TiPtS3Se (No. 8) by r2SCAN+D3(BJ) => bulk elastic modulus 42 GPa
La2Ni2Au (Cmmm) by HSE06 => bulk elastic modulus 76 GPa
Ga2PAs (Pmc21) by HSE06 => bulk elastic modulus 76 GPa
Sc4RhGa3 (No. 123) by PET-OMAD-S (machine-learned potential) => bulk elastic modulus 92 GPa
Ag3Cd2BiO6 (C2/m) by MACE-MPA-0 (machine-learned potential) => bulk elastic modulus 83 GPa
Sn6SiO8 (F-43m) by PBEsol => bulk elastic modulus 42 GPa
Rh4Al9In3 (No. 1) by PET-OMat-S (machine-learned potential) => bulk elastic modulus 109 GPa
ZrTi2MoGe2 (P4mm) by PBEsol => bulk elastic modulus 160 GPa
Sc6AgTe2 (No. 189) by PET-OMat-S (machine-learned potential) => bulk elastic modulus 70 GPa
In3PAs2 (No. 119) by PBEsol => bulk elastic modulus 60 GPa
TaTi3Rh4Cu16 (P-43m) by PET-OMat-S (machine-learned potential) => bulk elastic modulus 163 GPa
TiNb2Mn3 (P4/mmm) by PET-OMat-S (machine-learned potential) => bulk elastic modulus 192 GPa